Calculated properties

At the r2SCAN meta-GGA level, SrMg2Cu2Ge2 (R-3m) shows a mean Bader basin volume (Sr) of 20.0 Å³, a mean Bader basin volume (Mg) of 6.5 Å³, a mean Bader basin volume (Cu) of 20.5 Å³ and a mean Bader basin volume (Ge) of 31.5 Å³. According to r2SCAN+rVV10, SrGdAuTe3 (Cmcm) has a mean Bader basin volume (Sr) of 20.4 Å³, a mean Bader basin volume (Gd) of 18.4 Å³, a mean Bader basin volume (Au) of 25.9 Å³ and a mean Bader basin volume (Te) of 39.3 Å³. According to r2SCAN meta-GGA, MnNiSb2 (P-3m1) has a mean Bader basin volume (Mn) of 13.2 Å³, a mean Bader basin volume (Ni) of 13.4 Å³ and a mean Bader basin volume (Sb) of 25.3 Å³. According to r2SCAN+rVV10, Na2Pb3UTe6 (C2/m) has a mean Bader basin volume (Na) of 10.1 Å³, a mean Bader basin volume (Pb) of 27.6 Å³, a mean Bader basin volume (U) of 23.4 Å³ and a mean Bader basin volume (Te) of 45.2 Å³. At the r2SCAN meta-GGA level, La2Zn5Sn (Cmcm) shows a mean Bader basin volume (La) of 23.3 Å³, a mean Bader basin volume (Zn) of 18.7 Å³ and a mean Bader basin volume (Sn) of 32.5 Å³. According to r2SCAN meta-GGA, CaNiCuSi2 (I-4m2) has a mean Bader basin volume (Ca) of 12.6 Å³, a mean Bader basin volume (Ni) of 15.0 Å³, a mean Bader basin volume (Cu) of 14.5 Å³ and a mean Bader basin volume (Si) of 17.8 Å³. At the r2SCAN+U level, strontium cobaltite (SrCoO3) (Cmc21) shows a mean Bader basin volume (Sr) of 15.1 Å³, a mean Bader basin volume (Co) of 6.9 Å³ and a mean Bader basin volume (O) of 11.7 Å³. According to r2SCAN meta-GGA, Ba4In2Am2O11 (Amm2) has a mean Bader basin volume (Ba) of 24.3 Å³, a mean Bader basin volume (In) of 14.2 Å³, a mean Bader basin volume (Am) of 15.3 Å³ and a mean Bader basin volume (O) of 14.8 Å³. At the r2SCAN meta-GGA level, V7Ru6B8 (P6/m) shows a mean Bader basin volume (V) of 8.5 Å³, a mean Bader basin volume (Ru) of 15.0 Å³ and a mean Bader basin volume (B) of 8.0 Å³. According to r2SCAN meta-GGA, Ni3Cu (P-6m2) has a mean Bader basin volume (Ni) of 10.8 Å³ and a mean Bader basin volume (Cu) of 10.8 Å³. According to r2SCAN meta-GGA, LuInO3 (Pnma) has a mean Bader basin volume (Lu) of 12.2 Å³, a mean Bader basin volume (In) of 11.2 Å³ and a mean Bader basin volume (O) of 13.2 Å³. According to r2SCAN meta-GGA, Fe2As3Te (Pm) has a mean Bader basin volume (Fe) of 11.2 Å³, a mean Bader basin volume (As) of 18.9 Å³ and a mean Bader basin volume (Te) of 22.6 Å³. According to r2SCAN meta-GGA, Hf2MoB2 (Immm) has a mean Bader basin volume (Hf) of 13.1 Å³, a mean Bader basin volume (Mo) of 17.2 Å³ and a mean Bader basin volume (B) of 11.7 Å³. According to r2SCAN+rVV10, ZrPoS (P3m1) has a mean Bader basin volume (Zr) of 14.3 Å³, a mean Bader basin volume (Po) of 39.4 Å³ and a mean Bader basin volume (S) of 29.8 Å³. According to r2SCAN+U, Rb2TlNpBr6 (P21/c) has a mean Bader basin volume (Rb) of 30.6 Å³, a mean Bader basin volume (Tl) of 33.4 Å³, a mean Bader basin volume (Np) of 22.1 Å³ and a mean Bader basin volume (Br) of 45.0 Å³. At the r2SCAN meta-GGA level, ScNi4Ir (F-43m) shows a mean Bader basin volume (Sc) of 9.4 Å³, a mean Bader basin volume (Ni) of 11.4 Å³ and a mean Bader basin volume (Ir) of 19.7 Å³. According to r2SCAN meta-GGA, Cm (Fm-3m) has a mean Bader basin volume (Cm) of 31.2 Å³. According to r2SCAN+rVV10, half-Heusler LiMgBi has a mean Bader basin volume (Li) of 4.2 Å³, a mean Bader basin volume (Mg) of 8.5 Å³ and a mean Bader basin volume (Bi) of 64.2 Å³. According to r2SCAN meta-GGA, Sr2Au2Sn3 (Cmcm) has a mean Bader basin volume (Sr) of 20.2 Å³, a mean Bader basin volume (Au) of 27.6 Å³ and a mean Bader basin volume (Sn) of 31.6 Å³. According to r2SCAN meta-GGA, Ca2Ir2Zn3 (C2/m) has a mean Bader basin volume (Ca) of 14.3 Å³, a mean Bader basin volume (Ir) of 27.3 Å³ and a mean Bader basin volume (Zn) of 17.4 Å³. According to r2SCAN meta-GGA, WRu2Ir (Cmcm) has a mean Bader basin volume (W) of 12.7 Å³, a mean Bader basin volume (Ru) of 13.8 Å³ and a mean Bader basin volume (Ir) of 16.3 Å³. According to r2SCAN meta-GGA, MoPd2Pt3 (Cmmm) has a mean Bader basin volume (Mo) of 12.4 Å³, a mean Bader basin volume (Pd) of 14.2 Å³ and a mean Bader basin volume (Pt) of 16.5 Å³. According to r2SCAN meta-GGA, ScZrC (C2/m) has a mean Bader basin volume (Sc) of 12.7 Å³, a mean Bader basin volume (Zr) of 22.7 Å³ and a mean Bader basin volume (C) of 16.9 Å³. According to r2SCAN meta-GGA, Mg8IrBi2 (C2/m) has a mean Bader basin volume (Mg) of 8.9 Å³, a mean Bader basin volume (Ir) of 67.8 Å³ and a mean Bader basin volume (Bi) of 55.8 Å³.